Calculated properties

## Si5C7 (Amm2), at 1.5 GPa
rev-vdW-DF2 results
remark: doubtful
DOS near EF (about ±0.4 eV): 0.177 states/eV per atom